Calculated properties

Task: estimate the PBEsol + SOC + Landauer transport result for the Σ59 (3 3 10)[1-10] symmetric tilt grain boundary in bcc W (remark: the same calculation in r2SCAN missed its lab check).
Answer: specific resistance 1.68 fΩ m², mean electron reflection probability 57.4 % and Landauer conductance per area 0.3423 ×10¹⁵ S/m²